Simulation summary

wurtzite AlN, Sr_Al center, charge 0, spin 1/2, about Cs symmetry, nucleus: Al with 4 N at 1.85 to 1.90 Å, 1.9 Å from the atom with the most spin, mean of 2 alike
functional: r2SCAN on HSE06 geometries
remark: the sign means little, as η is near 1
²⁷Al quadrupolar coupling constant: 5.44 MHz